Task: estimate the hybrid DFT (HSE06) result for La3 Pt1 Rh2 Sn3(10$\bar{1}$0) [#189] (film thickness 6.5 Å) (remark: doubtful: it includes the strain energy of another functional's geometry).
Answer: surface formation energy 1.10 J/m^2

Q: What does DFT-PBEsol give for the (10-10) surface of NaSrBi [P-62m] (14.4 Å film)?
A: The surface formation energy is 0.62 J/m^2.

Q: What does DFT (r2SCAN) give for Al4 Co1 Gd2 Ge2(001) [#139] (film thickness 9.7 Å)?
A: The surface formation energy is 0.92 J/m^2.

Task: estimate the DFT (r2SCAN) result for Ru5 Sc4 Zr1(110) [#123] (film thickness 6.8 Å).
Answer: surface formation energy 2.21 J/m^2

Task: estimate the DFT-PBEsol result for As2 Ba1 Ni1 V1(100) [#119] (film thickness 7.9 Å).
Answer: surface formation energy 1.11 J/m^2

Q: What does WC give for ordered W$_{0.6}$Mo$_{0.4}$(0001) [#166] (film thickness 13.6 Å) (remark: doubtful: it includes the strain energy of another functional's geometry)?
A: The surface formation energy is 3.87 J/m^2.

Task: estimate the DFT (r2SCAN) result for Cu1 Fr1 O2(100) [#63] (film thickness 13.7 Å).
Answer: surface formation energy 0.22 J/m^2

Q: What does DFT (r2SCAN) give for Ga3 Rh1 Sc4(110) [#123] (film thickness 9.3 Å)?
A: The surface formation energy is 1.33 J/m^2.